First-principles data

Li6 Rh2 Sr1 [P6/mmm, hexagonal] was studied in DFT-r2SCAN, where its D_calc equals 3.51 g/cc, its decomposition energy ΔE_d (compound minus competing phases) equals 75 meV atom⁻¹, its E_coh per atom equals 2.50 eV/atom and its electronic density of states at the Fermi level N(E_F) equals 0.27 per eV per atom. La1 Pd2 Si2 [I4/mmm, tetragonal] was studied in DFT-PBEsol, where its D_calc equals 7.60 g/cc and its electronic density of states at the Fermi level N(E_F) equals 0.51 per eV per atom.